DFT results

[r2SCAN+rVV10] a-As₂Se₃, reaction As-As + H2 → As-H + H-As of one molecule with one As-As bond, at one 2.54 Å bond picked as typical, with the attacked As bonded to 2 Se and 1 As, and the leaving As to 2 Se and 1 As at angles of 86° and 96° to the bond, at the transition state (remark: a learned potential made the glass): Bader charge of the attacked As = 0.38 e, Bader charge of the leaving As = 0.45 e, Bader charge of the molecule's attacking H = -0.06 e, Bader charge of the transferred H = -0.06 e
[transition-state theory on rev-vdW-DF2//r2SCAN+rVV10] hydroxylated (101) surface of α-cristobalite SiO₂, 4.9 OH nm⁻², all single silanols, reaction Fe(CO)5 → Fe(CO)4* + CO (neutral ligand's displacement), cell cross-section 1.63 nm² parallel to the surface (remark: not checked against measurements): log10 of the rate of crossing the barrier in s⁻¹ (from the gas at 1 Torr, per free site, 100 °C) = -14.4, log10 of the rate of crossing the barrier in s⁻¹ (from the gas at 1 Torr, per free site, 200 °C) = -11.0, log10 of the rate of crossing the barrier in s⁻¹ (from the gas at 1 Torr, per free site, 300 °C) = -8.8, log10 of the rate of crossing the barrier in s⁻¹ (from the gas at 1 Torr, per free site, 400 °C) = -7.2, log10 of the rate constant of crossing the barrier in s⁻¹ (from the adsorbed state, 100 °C) = -7.2, log10 of the rate constant of crossing the barrier in s⁻¹ (from the adsorbed state, 200 °C) = -2.9
[HSE06 ΔSCF on r2SCAN geometries] non-crystalline In-Zn oxide of metal composition In:Zn = 1:5, Zn atom (neighbours O at 1.95, 1.95, 1.98 and 2.17 Å; nearest metal Zn at 2.86 Å; 2.96 Å from the defect) at interstitial H (charge +1; as a hydroxyl; nearest metals Zn at 2.4 Å, Zn at 2.5 Å, Zn at 2.5 Å, Zn at 2.6 Å and In at 2.7 Å) (remark: not checked against measurements; a learned potential made the glass; without the cell's charged background, about 0.2 eV higher per unit of positive charge): core-level Zn 2p binding-energy shift (relative to its element's mean in the defect-free film) = -0.08 eV
[TASK on r2SCAN geometries] silicon-doped GaAlAs₂ (P-4m2) with [Si_As] = 1.4×10²¹ cm⁻³ (6.25% of that sublattice), ordered alloy phase, periodic dopants in the neutral charge state, undoped r2SCAN lattice vectors, spin-orbit effects omitted (remark: not checked against measurements): Fermi level below the valence band edge = 0.236 eV, Fermi level below the conduction band edge = 2.126 eV